DFT results

* Ca₃Nb₂O₈ in C2/m: MACE-MPA-0 (machine-learned potential) (remark: without LO-TO splitting) highest Γ-point phonon frequency 778 cm^-1
* Mg₃ScAg₄ in P4/mmm: DFT (PBEsol) (remark: without LO-TO splitting) highest Γ-point phonon frequency 249 cm^-1
* Sc₂InYN₄ in P2/m: PET-OMAD-S (machine-learned potential) (remark: without LO-TO splitting) highest Γ-point phonon frequency 614 cm^-1
* Ag2Ga2S3Te in C2, +0.75% biaxial strain in the (010) plane: DFT (PBEsol) (remark: without LO-TO splitting) highest Γ-point phonon frequency 334 cm^-1